{"formula": "I4/mmm Sr3Ti2O7(001)/Fd-3m Si(110) heterostructure, coincidence cell 3", "xc": "r2SCAN+rVV10 with HSE06 band edges", "valence band offset (Sr3Ti2O7 relative to Si) [eV]": -3.14, "conduction band offset (Sr3Ti2O7 relative to Si) [eV]": -0.808}
{"formula": "Fd-3m TiW(111) [bcc (111)] on Pnma Sn2S3(001)", "xc": "r2SCAN+rVV10", "remark": "this method failed a lab check: work of separation", "work of separation [J/m^2]": 3.88}
{"formula": "P-43m Cu3TaTe4(110) on I4/mmm Bi2O2Se(103)", "xc": "r2SCAN+rVV10", "work of separation [J/m^2]": 0.601, "smallest cross-interface atomic separation [Å]": 1.93, "interface dipole (ID) [eV]": 0.523}
{"formula": "Fm-3m Al(110) on Pnma GdGaO3(001)", "xc": "r2SCAN+rVV10", "smallest cross-interface atomic separation [Å]": 1.76, "interface dipole (ID) [eV]": -0.0457}
{"formula": "Fd-3m MgSc2S4(110) on Fd-3m Si(110)", "xc": "r2SCAN+rVV10", "work of separation [J/m^2]": 1.26, "smallest cross-interface atomic separation [Å]": 2.12, "interface dipole (ID) [eV]": -0.548}
{"formula": "F-43m AlAs(110)/Fm-3m NaF(100) heterostructure", "xc": "r2SCAN+rVV10 with HSE06 band edges", "valence band offset (AlAs relative to NaF) [eV]": 4.73, "conduction band offset (AlAs relative to NaF) [eV]": -2.13}
{"formula": "Ti(0001)/rock salt-structured NaCl(110)", "xc": "r2SCAN+rVV10", "remark": "this method failed a lab check: a work of adhesion's change between two substrates", "work of separation [J/m^2]": 0.890, "work of adhesion W_ad (at most 2γ_metal) [J/m^2]": 0.893, "angle of contact [°]": 129}
{"formula": "film of VSi2 on GaSb(110)", "xc": "r2SCAN", "interface energy E_int [J/m^2]": 1.38}